Simulation summary

| formula | system | method | remark | lowest formation energy of an interfacial Rh vacancy (against bulk Rh) [eV] | lowest formation energy of an interfacial Rh interstitial (against bulk Rh) [eV] |
|---|---|---|---|---|---|
| coincidence interface of Rh(111) with bcc Ta(110) | 6:5 lattice match, 19.5° rotation, strains of -0.4% and -2.4% in Ta | r2SCAN | an idealized interface | 0.54 | 5.57 |